rev-vdW-DF2 run on CH₃CHCH₃* → CH₃CCH₃* + H* on the Si-terminated C54-TiSi₂(111) surface finished: C–H distance in the transition state, breaking bond = 1.78 angstrom, abs(ν_imag) at the TS, rigid slab = 705 cm-1, Q_ads^TS (Bader, net) = -1.17 e, zero-point energy contribution to the forward activation barrier = -0.16 eV
r2SCAN ΔSCF on r2SCAN+rVV10 geometries run on Mo(110)-(2×1)-O (θ = 1/2, 3-fold hollow sites), C atom (in C8H8O2Ru; bonded to 2 H and 2 C; one of 2 alike) of reacted tricarbonyl(1,3-cyclohexadiene)ruthenium (split into C8H8O2Ru (on Mo and O) and CO (on Mo)), adsorbed at a surface density of 0.89 × 10¹⁴ per cm² (remark: not checked against measurements; other products may be lower) finished: core-level C 1s binding-energy shift (relative to C bonded to 2 H and 2 C in gaseous Ru(chd)(CO)3, after adding the adsorbate-free surface's work function) = -1.18 eV, initial-state part of the C 1s shift (relative to C bonded to 2 H and 2 C in gaseous Ru(chd)(CO)3, after adding the adsorbate-free surface's work function) = 0.55 eV, final-state (screening) part of the C 1s shift (relative to C bonded to 2 H and 2 C in gaseous Ru(chd)(CO)3, after adding the adsorbate-free surface's work function) = -1.73 eV
r2SCAN-D4//PBE0-D3(BJ) run on gas-phase reaction cyclo[CH2CH2CH2CH2CH2CH2CH2CH2] → cyclo[CH2CH2CH2CH2CH2CH2CHCH] + H2 (remark: not checked against measurements) finished: reaction enthalpy at 298 K = 119.3 kJ/mol
transition-state theory with Eckart tunneling on ωB97M-V//ωB97X-D3(BJ) run on the gas-phase reaction MoO2Br2 + SiH3OH → MoO2(OSiH3)Br + HBr, second reactant: a molecular model of a lone silanol, in its smallest model; surface modeled: silica (remark: not checked against measurements) finished: log10 of the fraction of collisions leading to reaction at 100 °C (high-pressure limit) = -10.6, log10 of the fraction of collisions leading to reaction at 200 °C (high-pressure limit) = -9.5, log10 of the fraction of collisions leading to reaction at 300 °C (high-pressure limit) = -8.8, log10 of the fraction of collisions leading to reaction at 400 °C (high-pressure limit) = -8.3
hybrid DFT (HSE06) run on monoclinic gallium(III) oxide, Cr-on-Ga substitution, Ga site with 6 O ligands, mean bond length 2.00 Å, net spin moment 2 μB when the charge is +1 and 3 μB when it is 0 (remark: the host also self-traps holes; such energies were too low in their lab check) finished: photon energy of vertical emission on hole capture at charge 0, if radiative = 0.29 eV, E_opt (vertical), hole photoionization to the valence band from charge +1 = 2.18 eV
a collision-limit estimate on CCSD(T)//PBE0-D3(BJ) run on the gas-phase reaction BCl2(OMe) → BCl(OMe) + Cl (remark: not checked against measurements) finished: upper bound on log10(k∞/s⁻¹) at 200 °C = -37.6, upper bound on log10(k∞/s⁻¹) at 300 °C = -28.0, upper bound on log10(k∞/s⁻¹) at 400 °C = -21.3
r2SCAN+rVV10 run on clean (110) facet of W, reaction Ru(tmm)(CO)3 → Ru(tmm)(CO)2* + CO* (Ru(tmm)(CO)3 = tricarbonyl(trimethylenemethane)ruthenium) at a full inhibitor layer of pyridine (bound by pyridine → C5H4N* + ½ H2; 4.7 per nm²), less one molecule per cell,, supercell area of 1.48 nm² (remark: not checked against measurements; from a constrained structure, not a true saddle) finished: transition-state energy referenced to the reactants at infinite separation = 1.07 eV, Ea from the adsorbed state = 1.92 eV, TS energy on the inhibited surface relative to that on the uninhibited surface, each at its best site = 6.80 eV
HSE06 ΔSCF on r2SCAN+rVV10 geometries run on pristine MgO (100) facet, surface Mg atom (bonded to 5 O, and to S of the adsorbate; 0.1 Å above the adsorbate-free surface's top heavy atom) beside reacted H2S (split into SH (on Mg) and H (on O)), adsorbed at a surface density of 0.71 × 10¹⁴ per cm² (remark: its lab check passed, but had no case like this; other products may be lower) finished: magnesium 2p3/2 core-electron binding energy shift (ΔCEBE) from the same level in the substrate = 0.58 eV
hybrid DFT (HSE06) run on bixbyite In2O3 [Ia-3], Zn migration by the vacancy mechanism, path: the lowest for long-range travel, on In's site, paired with a vacancy of In, charge -4 (remark: the pair may not be bound; a rival form or path lies close; not checked against measurements) finished: lowest eigenvalue of the saddle-point elastic dipole tensor relative to the orientation-averaged ground state (positive for lattice expansion) = -2.7 eV, middle principal value of the elastic dipole difference between the transition state and the orientational average of the ground state, positive for expansion = 3.3 eV, largest principal value of the saddle-point elastic dipole tensor relative to the orientationally averaged ground-state dipole tensor (positive for lattice expansion) = 12.4 eV
DFT (r2SCAN) run on amorphous InGaZnO4 of low density (4.75 g/cm³), In atom (bonded to 5 O and 1 H; to 6 O without the defect; 1.91 Å from the defect) at an O vacancy holding one H (charge +1; as H on metal; the missing O was bonded to 1 In and 3 Zn; nearest metals Zn at 1.9 Å, In at 1.9 Å, Zn at 2.0 Å, Zn at 3.1 Å and Zn at 3.2 Å) (remark: such values missed their lab check, which had only other elements; a learned potential made the glass) finished: C_Q(¹¹⁵In) = -122 MHz, η (EFG) = 0.52
RPBE ΔSCF on r2SCAN+rVV10 geometries run on bare TiN(100), surface Ti atom (bonded to 5 N, and to O of the adsorbate; 0.1 Å below the adsorbate-free surface's top heavy atom; one of 2 alike) beside intact adsorbed CF3COOH, coverage 0.86 per nm² (remark: its lab check passed, but had no case like this; at best metastable, as a reacted form is lower) finished: titanium 2p3/2 core-electron binding energy shift (ΔCEBE) from the same level in the substrate = 0.04 eV
RPBE ΔSCF on r2SCAN+rVV10 geometries run on gaseous carbon monoxide (CO), O atom (bonded to C), one molecule in free space finished: O 1s BE (vs. E_vac, one-point calibration to experiment) = 542.55 eV, ΔBE(O 1s) vs. gas-phase H₂O (reference O bonded to 2 H) = 2.65 eV
r2SCAN+rVV10 run on amorphous WO3 with 4.1 OH per nm² (a model of tungsten's native oxide), reaction O-[C4H13NSi]* + HfCl4 → O-HfCl3* + [C4H13NSi]Cl at a full inhibitor layer of bis(dimethylamino)dimethylsilane (bound by SiMe2(NMe2)2 + 2 H* → SiC4H13N* + C2H7N; 2.0 per nm²), less one molecule per cell,, 1.46 nm² cell (remark: one patch of a glass that a learned potential made) finished: d(Si–Cl) of the reacting pair at the TS = 2.20 angstrom, d(Hf–O) of the reacting pair at the TS = 2.34 angstrom, d(Si–O) of the reacting pair at the TS = 2.14 angstrom, d(Hf–Cl) of the reacting pair at the TS = 2.57 angstrom
harmonic transition-state theory on rev-vdW-DF2 run on dissociation of Co(CH₃CH(CH₃)NC(CH₂)NCH(CH₃)CH₃)* into Co* and CH₃CH(CH₃)NC(CH₂)NCH(CH₃)CH₃* on Si-terminated CoSi₂(111) (remark: this method missed its lab check on barriers; the saddle has no imaginary mode on a rigid slab; DFT didn't follow the whole path; the saddle is mainly another motion than the bond's breaking) finished: log10 of the forward rate coefficient in s⁻¹ at 200 °C = 0.0, log10 of the forward rate coefficient in s⁻¹ at 300 °C = 2.3, log10 of the forward rate coefficient in s⁻¹ at 400 °C = 4.0, lg(k_rev/s⁻¹) at 300 °C, site-normalised, unit coverages = 1.3
DFT (r2SCAN) run on As substituting for Si at the Σ7 (321)[-111] symmetric tilt grain boundary in diamond-cubic Si, substituting for Si 1.0 Å from the boundary plane, charge 0, one solute atom per 1.66 nm² (remark: not checked against measurements; a carrier is delocalized, so it depends on the cell's size) finished: segregation energy relative to a substitutional site in bulk Si (negative = favorable segregation) = -0.12 eV
rev-vdW-DF2 run on Rh(CH₂CHCH₂)* → Rh* + CH₂CHCH₂* step on aluminum/rhodium-terminated RhAl(110) (remark: this method puts whole depositions too far uphill) finished: ΔrE for separately adsorbed species = 0.28 eV
transition-state theory on HSE06-D3(BJ)//r2SCAN+rVV10 run on a-Si₃N₄ surface bearing 4.3 NH₂ groups and 4.3 NH groups per nm², hexanethiol adsorbed, supercell area of 1.16 nm² (remark: not checked against measurements; one patch of a glass that a learned potential made; the slab has a lower form) finished: Arrhenius activation energy of molecular desorption at 250 °C = 0.92 eV, common logarithm of k_des in s⁻¹ for the molecularly adsorbed species leaving intact at 150 °C = 6.9, common logarithm of k_des in s⁻¹ for the molecularly adsorbed species leaving intact at 250 °C = 9.0, common logarithm of k_des in s⁻¹ for the molecularly adsorbed species leaving intact at 350 °C = 10.4, common logarithm of k_des in s⁻¹ for the molecularly adsorbed species leaving intact at 450 °C = 11.4
DFT (PBEsol) run on perovskite-type PbTiO₃, (001) film at +3% biaxial strain, space group Pmc21, pseudocubic axes a ≤ b (remark: the same calculation in PBEsol on the r2SCAN+rVV10 structure missed its lab check; functionals give different space groups) finished: electronic dielectric constant along a = 6.87, relative permittivity at optical frequencies for E ∥ b = 6.87, c-axis electronic dielectric constant = 7.32
scalar-relativistic r2SCAN run on two-atom system of uncharged Rb and In in free space, lowest state found, a positive value means In is the positive end of the dipole finished: electric dipole moment μ(r = 2.2 Å) = -7.57 D, electric dipole moment μ(r = 2.4 Å) = -7.70 D, electric dipole moment μ(r = 2.6 Å) = -7.99 D, electric dipole moment μ(r = 2.8 Å) = -8.42 D, electric dipole moment μ(r = 3 Å) = -5.72 D
transition-state theory on optB88-vdW//r2SCAN+rVV10 run on amorphous HfO2 with 6.7 OH per nm², trimethylgallium adsorbed, 1.19 nm² cell, gas at 10 Pa (remark: not checked against measurements; one patch of a glass that a learned potential made) finished: log10 of the fractional coverage of physisorbed or chemisorbed intact molecules in equilibrium with the gas at 250 °C, not counting reactions = -4.7
HSE06-D3(BJ)//r2SCAN+rVV10 run on amorphous Al2O3 with 7.2 OH per nm², reaction O-[C6H15Si]* + MoCl5 → O-MoCl4* + [C6H15Si]Cl at a full inhibitor layer of butyl(dimethylamino)dimethylsilane (bound by SiMe2(nBu)(NMe2) + H* → SiC6H15* + C2H7N; 2.7 per nm²), less one molecule per cell,, 1.11 nm² cell (remark: not checked against measurements; one patch of a glass that a learned potential made; the reference layer relaxed to a lower form; the slab has a lower form) finished: reaction energy from the separated reactants to the adsorbed products = -1.59 eV, reaction energy from the separated reactants to the separated products = -1.36 eV
harmonic transition-state theory on RPBE//rev-vdW-DF2 run on the reaction SiH2Cl* → SiH2* + Cl* on Ru(0001) finished: log10 of the forward rate coefficient in s⁻¹ at 200 °C = 7.0, log10 of the forward rate coefficient in s⁻¹ at 300 °C = 8.0, log10 of the forward rate coefficient in s⁻¹ at 400 °C = 8.6, lg(k_rev/s⁻¹) at 300 °C, site-normalised, unit coverages = 6.6
r2SCAN-D4//ωB97X-D3(BJ) run on gaseous Pt(acac)2, name: bis(acetylacetonato)platinum (remark: not checked against measurements) finished: vertical ionization energy = 7.10 eV, ionization energy (adiabatic) = 6.93 eV, adiabatic electron affinity = 0.36 eV, E(neutral) − E(anion) at the anion's equilibrium geometry = 0.51 eV
rev-vdW-DF2 run on CH₃CH(CH₂)CH₃(a) → CH₃C(CH₂)CH₃(a) + H(a) on the Al-terminated (110) face of Al₃Ta (remark: not checked against measurements) finished: ΔrE for separately adsorbed species = 0.73 eV
DFT (r2SCAN) run on carbon [Fd3̄m], shear plane (111), shear direction [112̄], constant isotropic confining pressure 8 GPa, all other stresses relaxed, stress and strain zeroed after pressurization finished: Cauchy shear stress at 34.1% shear strain = 99.2 GPa
LAK on r2SCAN geometries run on amorphous In-Ga-Zn oxide (In:Ga:Zn = 2:1:3), In atom (neighbours O at 2.06, 2.06, 2.12, 2.19 and 2.34 Å; nearest metal Ga at 2.93 Å; 2.27 Å from the defect) at an O vacancy (charge +1; the missing O was bonded to 2 In, 1 Ga and 1 Zn; nearest metals Ga at 1.8 Å, In at 2.3 Å, In at 2.4 Å, Zn at 2.5 Å and Ga at 3.2 Å) (remark: a learned potential made the glass; it may ionize in a larger cell; this form is never the stable one in HSE06) finished: s contribution to the local spin moment in the PAW sphere = 0.010 electrons, np↑ − np↓ within the atomic PAW sphere = 0.008 electrons, atomic d spin population ρd within the PAW radius = 0.006 electrons
r2SCAN + SOC + Boltzmann transport with a constant mean free path run on half-Heusler LiInSn, r2SCAN-relaxed structure (remark: the same calculation in r2SCAN missed its lab check; its Fermi surface is small, so slight doping could change this greatly) finished: Hall carrier density at 295 K from the absolute value of the average Hall coefficient = 0.0393 ×10²² cm⁻³, Hall mobility at 295 K normalized to a 1 nm mean free path = 8.19 cm² V⁻¹ s⁻¹
DFT-LDA run on Hf₀.₅Zr₀.₅O₂ in the tetragonal P42/nmc structure with Y replacing 6.25% of the cations, charge-balanced by vacancies on 1.56% of the O sites, +2% biaxial strain relative to the polar phase's (111) plane, lowest-energy orientation for this phase, one Hf₁₅Zr₁₅Y₂O₆₃ SQS cell (remark: the same calculation in r2SCAN+rVV10 missed its lab check; the tetragonal cell is distorted, and is tetragonal only on average) finished: total energy difference with respect to the Pca2_1 ferroelectric film = -4.8 meV per formula unit
r2SCAN+rVV10 run on amorphous-phase HfSiO₄, reaction Hf-O + H2O → Hf-OH + H-O of one molecule with one Hf-O bond, one site selected for low TS energy, d(Hf–O) = 2.01 Å, ∠Hf–O–Si = 103°, attacked Hf with 6 O neighbors, leaving O with 1 Si and 1 Hf (remark: this method missed its lab check on reaction energies; a learned potential made the glass; other bonds change too; the search is unsure in glasses with a metal; the attacked bond doesn't fully break) finished: G(products) − G(reactants) at 25 °C with each gas at 1 bar = -0.94 eV, G(products) − G(reactants) at 400 °C with each gas at 1 bar = -0.34 eV, G(products) − G(reactants) at 900 °C with each gas at 1 bar = 0.42 eV
rev-vdW-DF2 run on O adatoms on the Si-terminated (011) surface of MnP-type RhSi (axes b < a < c), A = 1.58 nm² (remark: not checked against measurements; the surface itself rearranges; lies above a mixture of thinner and denser layers in rev-vdW-DF2) finished: mean energy of formation per adsorbate from O₂(g) at 5.1 per nm² = -2.37 eV, mean energy of formation per adsorbate from O₂(g) at 7.6 per nm² = -2.54 eV
ωB97X-D3(BJ) run on gaseous MoCl(NH2), name: amidochloromolybdenum finished: Hirshfeld charge q(Mo) = 0.46 e, Hirshfeld charge q(Cl) = -0.31 e, q_Hirshfeld(NH2 ligand) = -0.15 e, Hirshfeld spin population on the Mo atom = 3.80, Hirshfeld spin population on the Cl atom = 0.12, Hirshfeld ρ_spin(NH2) = 0.08
PBEsol (partly with r2SCAN force constants) + T-matrix and Boltzmann transport run on 4H-SiC [P63mc], interstitial O, 4H polytype, charge -2, no free-carrier scattering, 1e20 defects/cm³, averaged over directions (remark: the same calculation in r2SCAN missed its lab check on dopants that give free carriers; the defect's scattering is probably a little low) finished: lattice thermal conductivity κL at 200 K = 443 W/m-K, lattice thermal conductivity κL at 400 K = 180 W/m-K, lattice thermal conductivity κL at 600 K = 117 W/m-K